Q: What does r2SCAN meta-GGA give for hexagonal ordered NaZnGe₀.₅Sn₀.₅ (space group P6̄m2)?
A: The mean density of states in a window of roughly ±0.2 eV centred on EF is 0.308 states/eV per atom.

Q: What does LAK give for rhombohedral La₂GaTe (space group R3̄m)?
A: The mean density of states in a window of roughly ±0.2 eV centred on EF is 0.542 states/eV per atom and the ⟨vF⟩ is 4.130 10⁵ m/s.

Task: estimate the r2SCAN meta-GGA result for tetragonal Hf₂MoGa₂ (space group P4/mbm).
Answer: mean density of states in a window of roughly ±0.2 eV centred on EF 0.511 states/eV per atom

Task: estimate the DFT (PBEsol) result for rhombohedral Ti₄IrNi₃ (space group R3̄m).
Answer: mean density of states in a window of roughly ±0.2 eV centred on EF 1.224 states/eV per atom